{"formula": "BiSbTe3", "sg": "#10", "case": "2D slab, 1 ML", "xc": "vdW-DF-cx", "calculated bandgap [eV]": 0.83}